DFT results

Pd2NiIr5Si8 (Cm) by PBE → electronic density of states near the Fermi level (within about 0.4 eV) 0.176 states/eV per atom
GaTe (R3m), sheet, 2 layers by LDA → energy of cleavage 0.17 J/m²
SnGe2 (P-3m1), (10-11) surface plane, 3.5 Å slab, dangling bonds saturated with H by r2SCAN (remark: doubtful: the gap is so narrow that the bands may be crossed or inverted) → computed E_g^dir 0.139 eV
GeSb2Se2Te2, As_Te defect (site 1 of 2) in a sheet, on 1 of 8 sublattice sites by LDA (remark: doubtful) → E_vac − E_F 5.89 eV
AlN (F-43m), neutral Li interstitial, 32-atom cell, Al-rich by PET-OMat-S (machine-learned potential) → defect formation energy 1.06 eV
Li2Cr3TeO8 (R-3m), Mn_Cr defect, on 1 of 6 sublattice sites by PBEsol → computed E_gap (HOMO-LUMO) 0.000 eV
NiAl (R-3m), (11-20) surface, 8.1 Å film by LDA → E_surf 2.09 J/m²
SnGeSe2 (Pmc21), 2D sheet, 3-layer-thick film by PBE0@PBE → computed E_g^dir 1.876 eV
TaNb5S4O4 (Pm) by PBEsol → volume per atom 16.3 Å³ per atom
Ge3Si3N8 (R3), neutral N interstitial, 28-atom cell, from the pure elements by r2SCAN (remark: doubtful: it includes the strain energy of another functional's geometry) → defect formation energy 3.56 eV
GaAlN2 (P3m1), Fe_Ga defect (site 1 of 2), on 1 of 8 sublattice sites by r2SCAN → cell parameter a 3.146 Å, lattice parameter c 10.19 Å, avg. dopant–NN distance (4 neighbors) 1.956 Å, relative change in volume per atom 0.244 %
In2AlP2As (Cm) by PET-OMAD-S (machine-learned potential) → bulk elastic modulus 65 GPa